DFT results

When a pair made of magnesium at the zirconium position and nitrogen at the oxygen position (MgZr–NO) in monoclinic ZrO₂ in P2₁/c (charge +2, spin 1/2, on the O site with 3 Zr at a mean 2.09 Å, about C1 symmetry, nucleus: Zr with 7 O at 2.09 to 2.28 Å, 3.31 Å from the atom with the most spin) is calculated with HSE06 (remark: the isotropic part lacks core polarization), the Zr-91 spin-dipolar hyperfine constant A_dip (A∥ = A_iso + 2A_dip) is -2.80 MHz.
We ran r2SCAN on HSE06 geometries on strontium at the hafnium position (SrHf) in ordered Hf₀.₅Zr₀.₅O₂ in Pc (polar orthorhombic phase, Hf and Zr in alternate (001) planes, charge -1, spin 1/2, about C1 symmetry, nucleus: Zr with 7 O at 2.01 to 2.35 Å, 2.1 Å from the atom with the most spin) (remark: this charge is never the stable one; the isotropic part lacks core polarization; in a test radical the isotropic part was over 25% off the all-electron value) and found that its Zr-91 spin-dipolar hyperfine constant A_dip (A∥ = A_iso + 2A_dip) is 0.77 MHz.